- SnSi5C3Ge3 (space group Cm, no. 8): PBE formation enthalpy 0.34 eV atom⁻¹
- HgIn2, (100)-oriented film, about 9 Å thick: PBEsol (remark: doubtful) electronic density of states near the Fermi level (within about 0.2 eV) 0.433 states/eV per atom
- MnFe2Ni3 (space group P2/m, no. 10): MEAM (force field) isotropic shear modulus μ (Hill approximation) 38.65 GPa, polycrystalline Young's modulus (Hill) 107.9 GPa, Poisson's ratio (Hill) 0.395, vL (polycrystal) 5.218 km s⁻¹, polycrystalline shear wave velocity 2.171 km s⁻¹, Debye temperature derived from elastic moduli 323.3 K
- SiSeS (space group Pban, no. 50), substitutional bromine impurity at the selenium site, 1 in 16: PBE+D3(BJ) net μ_spin per cell 1 μB, highest spin moment of any atom 0.223 μB
- zinc-blende GaP (space group F-43m), (110) surface, 9.6 Å film: PBE+D3(BJ) electron affinity (EA) 4.32 eV; vs measured: electron affinity = 3.45 eV (single crystal, (110) face, cleaved surface, approximate preliminary value, photoemission)
- Ga3PAsSb (space group P3m1, no. 156), substitutional silicon impurity at the gallium site (next to 1 As and 3 P), 1 in 12: LDA (remark: doubtful: it includes the strain energy of another functional's geometry) energy of substitution 1.20 eV
- GaS, sheet: HSE06@PBE ionization potential (IP) 6.71 eV
- fcc indium, substitutional antimony, 1 in 27: PBE lattice constant a 4.787 Å, ⟨dNN⟩ (dopant site, 12-fold coordination) 3.372 Å, change in cell volume per atom 0.303 %
- Zr3GeO8 (space group I-42m, no. 121), substitutional vanadium impurity at the zirconium site (8-fold site), 1 in 6: PBE net μ_spin per cell 1 μB, highest spin moment of any atom 1.024 μB
- TiBrCl(100) surface (space group P4/nmm, no. 129), 9.2 Å film: HSE06 highest spin moment of any atom 1.601 μB
- Hg2Zn2SeSTe2 (space group Pm, no. 6): PET-MAD-S 1.6 (machine-learned potential) formation enthalpy -0.43 eV atom⁻¹
- HfIrSi2(100) surface (space group Pmn2_1, no. 31), 4.0 Å film: PBE electronic density of states near the Fermi level (within about 0.2 eV) 0.620 states/eV per atom
- Sn3S4Se2 (space group P-3m1, no. 164), substitutional bromine impurity at the selenium site, 1 in 8: PBE+D3(BJ) lattice constant a 3.731 Å, lattice parameter c 17.81 Å, ⟨dNN⟩ (dopant site, 3-fold coordination) 2.878 Å, change in cell volume per atom 0.670 %
- InAl2P3, (010)-oriented film, about 12 Å thick ({110} on the underlying cubic axes), with As for the outermost P: HSE06@PBE ionization potential (IP) 5.71 eV
- Hf4TiS10 (space group C2/m), sheet, 1 layer: PBE+D3(BJ) electron affinity (EA) 5.55 eV
- Li3LaCSe (space group Cm), As substituting for Se, 1 in 4: vdW-DF-cx (remark: doubtful: it includes the strain energy of another functional's geometry) energy of substitution 1.94 eV